Calculated properties

We ran r2SCAN on trigonal Al2TeO6 (space group P321) and found that its volume is 9.6 Å³/atom.